DFT results

Compound  Space group  Method  Result
Zr3RuZn2  P4/mmm  DFT (PBEsol)  C33 167.7 GPa; C44 61.99 GPa; ν_VRH 0.335; longitudinal acoustic velocity (polycrystalline average) 5.096 km/s; transverse elastic wave velocity in the polycrystal 2.539 km/s; elastic-constant Debye temperature T_D 326.7 K
HfZrGe  P4/nmm  DFT (PBEsol)  C33 280.9 GPa; C44 70.40 GPa; ν_VRH 0.297
Mg2IrAl3  R-3m  DFT (PBEsol)  C33 246.3 GPa; C44 73.34 GPa; Drude ħω_p (rms average over x, y and z) 4.555 eV; ab-plane unscreened plasma frequency 4.447 eV; Drude plasma energy ħω_p along the c axis 4.763 eV; bulk resistivity × MFP, directional mean 16.50 10⁻¹⁶ Ω m²
LiLa2AuO2Se2  P-4m2  vdW-DF-C09  C33 83.59 GPa; C44 19.29 GPa; ν_VRH 0.326; longitudinal acoustic velocity (polycrystalline average) 3.946 km/s; transverse elastic wave velocity in the polycrystal 2.005 km/s; elastic-constant Debye temperature T_D 250.8 K
Ru7Rh2  P-31m  hybrid DFT (HSE06)  C33 713.4 GPa; C44 199.1 GPa; ν_VRH 0.224; longitudinal acoustic velocity (polycrystalline average) 7.154 km/s; transverse elastic wave velocity in the polycrystal 4.266 km/s; elastic-constant Debye temperature T_D 593.4 K
Sr3Hg2Mg2P4  P-3m1  DFT (PBEsol)  C33 76.44 GPa; C44 34.56 GPa; ν_VRH 0.250; longitudinal acoustic velocity (polycrystalline average) 4.281 km/s; transverse elastic wave velocity in the polycrystal 2.472 km/s; elastic-constant Debye temperature T_D 283.4 K
FrCdCl3  P63/mmc  DFT (PBEsol)  C33 37.79 GPa; C44 0.81 GPa; ν_VRH 0.368
BaLaZn2Si2  P-3m1  DFT (PBEsol)  C33 96.48 GPa; C44 38.72 GPa; Drude ħω_p (rms average over x, y and z) 2.781 eV; ab-plane unscreened plasma frequency 3.192 eV; Drude plasma energy ħω_p along the c axis 1.683 eV; bulk resistivity × MFP, directional mean 21.33 10⁻¹⁶ Ω m²